First-principles data

formula; system; theory; remark; result
underdense amorphous InGaZnO4 of density 5.24 g/cm³; "Zn atom (bonded to 4 O; to 3 O without the defect; 3.43 Å from the defect) at interstitial H (charge +1; as a hydroxyl; nearest metals Ga at 2.3 Å, Zn at 2.5 Å, In at 2.6 Å, Ga at 2.8 Å and Zn at 3.4 Å)"; LAK on r2SCAN geometries; "such values missed their lab check; a learned potential made the glass; includes a lasting rearrangement of the glass; the sign means little, as η is near 1"; C_Q(⁶⁷Zn) -26.5 MHz
amorphous indium-zinc oxide (1:3 In:Zn); "Zn atom (with a share of the trapped electrons; neighbours O at 1.96, 2.00 and 2.15 Å; nearest metal Zn at 2.60 Å; 1.76 Å from the defect) at an O vacancy holding one H (charge -1; as H on metal; the missing O was bonded to 1 In and 3 Zn; nearest metals Zn at 1.5 Å, Zn at 1.8 Å, In at 2.0 Å, Zn at 2.5 Å and Zn at 3.1 Å)"; HSE06 on r2SCAN geometries; "such values missed their lab check; a learned potential made the glass; it may ionize in a larger cell; metals trap two of the electrons, and in HSE06 such forms are almost never as stable as charge +1"; "C_Q(⁶⁷Zn) 16.7 MHz; quadrupolar asymmetry 0.67"
a-InGaZnO (In:Ga:Zn = 1:1:2); "Zn atom (bonded to 4 O; 2.46 Å from the defect) at an O vacancy holding two H (charge +2; as one H on metal and a hydroxyl; the missing O was bonded to 2 In and 2 Zn; nearest metals In at 2.0 Å, Zn at 2.5 Å, In at 2.8 Å, Zn at 3.1 Å and Zn at 3.5 Å)"; r2SCAN; "such values missed their lab check; a learned potential made the glass; the sign means little, as η is near 1"; "C_Q(⁶⁷Zn) 23.5 MHz; quadrupolar asymmetry 0.96"
a-InGaZnO (In:Ga:Zn = 5:1:3); Zn atom (bonded to 4 O at 1.92 to 2.04 Å), defect-free, quenched sample 2; LAK on r2SCAN geometries; "such values missed their lab check; a learned potential made the glass"; C_Q(⁶⁷Zn) -17.0 MHz
a-InGaZnO (In:Ga:Zn = 1:1:4); Zn atom (bonded to 4 O at 1.90 to 2.06 Å), defect-free, quenched sample 3; r2SCAN; "such values missed their lab check; a learned potential made the glass; the sign means little, as η is near 1"; "C_Q(⁶⁷Zn) -14.5 MHz; quadrupolar asymmetry 0.96"
a-InGaZnO (In:Ga:Zn = 5:1:6); "Zn atom (bonded to 4 O; 3.43 Å from the defect) at an O vacancy holding one H (charge -1; as H on metal; the missing O was bonded to 1 In, 1 Ga and 1 Zn; nearest metals Ga at 1.6 Å, In at 2.2 Å, Zn at 2.9 Å, In at 3.3 Å and In at 3.5 Å)"; LAK on r2SCAN geometries; "such values missed their lab check; a learned potential made the glass; it may ionize in a larger cell; metals trap two of the electrons, and in HSE06 such forms are almost never as stable as charge +1"; C_Q(⁶⁷Zn) 22.4 MHz
amorphous gallium-zinc oxide (1:2 Ga:Zn); "Zn atom (bonded to 4 O; 3.30 Å from the defect) at an O vacancy holding one H (charge +1; as H on metal; the missing O was bonded to 2 Ga and 1 Zn; nearest metals Ga at 1.7 Å, Zn at 2.9 Å, Ga at 3.0 Å, Zn at 3.4 Å and Zn at 3.4 Å)"; LAK on r2SCAN geometries; "such values missed their lab check; a learned potential made the glass"; C_Q(⁶⁷Zn) 37.5 MHz
amorphous indium-zinc oxide (1:5 In:Zn); "Zn atom (bonded to 5 O; to 4 O without the defect; 2.57 Å from the defect) at interstitial H (charge +1; as a hydroxyl; nearest metals Zn at 2.4 Å, Zn at 2.5 Å, Zn at 2.6 Å, Zn at 2.6 Å and Zn at 2.7 Å)"; LAK on r2SCAN geometries; "such values missed their lab check; a learned potential made the glass; includes a lasting rearrangement of the glass"; C_Q(⁶⁷Zn) -13.1 MHz
a-InGaZnO (In:Ga:Zn = 1:3:2); "Zn atom (bonded to 4 O; 2.54 Å from the defect) at interstitial H (charge -1; as a hydroxyl; nearest metals Zn at 2.5 Å, In at 2.7 Å, Ga at 2.8 Å, In at 2.8 Å and In at 3.0 Å)"; r2SCAN; "such values missed their lab check; a learned potential made the glass; metals trap two of the electrons, and in HSE06 such forms are almost never as stable as charge +1; includes a lasting rearrangement of the glass"; "C_Q(⁶⁷Zn) -20.1 MHz; quadrupolar asymmetry 0.65"
a-InGaZnO (In:Ga:Zn = 2:2:1); "Zn atom (bonded to 3 O; to 4 O without the defect; 3.20 Å from the defect) at interstitial H (charge -1; as a hydroxyl; nearest metals Ga at 2.7 Å, Zn at 2.7 Å, In at 2.9 Å, In at 2.9 Å and In at 3.1 Å)"; r2SCAN; "such values missed their lab check; a learned potential made the glass; metals trap two of the electrons, and in HSE06 such forms are almost never as stable as charge +1"; "C_Q(⁶⁷Zn) 18.7 MHz; quadrupolar asymmetry 0.43"
a-InGaZnO (In:Ga:Zn = 3:1:1); "Zn atom (bonded to 4 O; 3.37 Å from the defect) at an O vacancy holding one H (charge -1; as H on metal; the missing O was bonded to 3 In; nearest metals In at 1.8 Å, In at 1.9 Å, In at 2.1 Å, Ga at 3.5 Å and In at 3.7 Å)"; HSE06 on r2SCAN geometries; "such values missed their lab check; a learned potential made the glass; it may ionize in a larger cell; metals trap two of the electrons, and in HSE06 such forms are almost never as stable as charge +1"; C_Q(⁶⁷Zn) -12.4 MHz
amorphous In-Ga-Zn oxide (In:Ga:Zn = 3:1:2); "Zn atom (bonded to 4 O; 3.96 Å from the defect) at interstitial H (charge -1; as H on metal; nearest metals In at 1.8 Å, Ga at 2.2 Å, Zn at 2.3 Å, In at 3.1 Å and In at 3.3 Å)"; LAK on r2SCAN geometries; "such values missed their lab check; a learned potential made the glass; usually not the lowest form at this charge"; C_Q(⁶⁷Zn) 22.8 MHz
a-InGaZnO (In:Ga:Zn = 2:1:2); "Zn atom (bonded to 5 O; to 4 O without the defect; 3.04 Å from the defect) at interstitial H (charge -1; as a hydroxyl; nearest metals Ga at 2.5 Å, Ga at 2.6 Å, Zn at 2.7 Å, Zn at 2.7 Å and Zn at 3.0 Å)"; r2SCAN; "such values missed their lab check; a learned potential made the glass; it may ionize in a larger cell; metals trap two of the electrons, and in HSE06 such forms are almost never as stable as charge +1; includes a lasting rearrangement of the glass"; "C_Q(⁶⁷Zn) -23.2 MHz; quadrupolar asymmetry 0.31"
a-InGaZnO (In:Ga:Zn = 1:3:6); "Zn atom (bonded to 5 O; 3.36 Å from the defect) at an O vacancy holding one H (charge +1; as H on metal; the missing O was bonded to 1 In, 2 Ga and 1 Zn; nearest metals Ga at 1.8 Å, Zn at 1.9 Å, In at 2.6 Å, Ga at 2.9 Å and Ga at 3.3 Å)"; r2SCAN; "such values missed their lab check; a learned potential made the glass; includes a lasting rearrangement of the glass"; "C_Q(⁶⁷Zn) 13.7 MHz; quadrupolar asymmetry 0.78"
amorphous In-Ga-Zn oxide (In:Ga:Zn = 4:2:3); "Zn atom (neighbours O at 2.00, 2.02, 2.03 and 2.47 Å; H at 1.66 Å; nearest metal Zn at 3.00 Å; 1.66 Å from the defect) at interstitial H (charge -1; as H on metal; nearest metals Zn at 1.7 Å, In at 2.0 Å, Zn at 2.4 Å, Ga at 3.2 Å and In at 3.2 Å)"; r2SCAN; "such values missed their lab check; a learned potential made the glass; usually not the lowest form at this charge"; "C_Q(⁶⁷Zn) 9.2 MHz; quadrupolar asymmetry 0.71"
amorphous indium-zinc oxide (1:1 In:Zn); "Zn atom (bonded to 4 O; 2.42 Å from the defect) at interstitial H (charge -1; as H on metal; nearest metals Zn at 1.6 Å, In at 1.9 Å, Zn at 2.4 Å, Zn at 2.7 Å and In at 2.8 Å)"; HSE06 on r2SCAN geometries; "such values missed their lab check; a learned potential made the glass; usually not the lowest form at this charge"; C_Q(⁶⁷Zn) 27.2 MHz
amorphous Ga-Zn oxide (Ga:Zn = 1:5); "Zn atom (bonded to 4 O; 3.94 Å from the defect) at an O vacancy holding one H (charge -1; as H on metal; the missing O was bonded to 2 Ga and 1 Zn; nearest metals Ga at 1.7 Å, Zn at 1.8 Å, Ga at 2.5 Å, Zn at 3.1 Å and Zn at 3.3 Å)"; LAK on r2SCAN geometries; "such values missed their lab check; a learned potential made the glass; metals trap two of the electrons, and in HSE06 such forms are almost never as stable as charge +1"; C_Q(⁶⁷Zn) 20.6 MHz